DFT results

gaseous ReOCl⁻, anion of: chlorooxorhenium
functional: ωB97M-V//ωB97X-D3(BJ)
ground-state 2S + 1 value: 2

gaseous Fe(iPr-amd)3, iPr-amd: N,N'-diisopropylacetamidinato
functional: ωB97M-V//PBE0-D3(BJ)
remark: a ground state's spin is unsure
spin multiplicity of the lowest-energy spin state: 6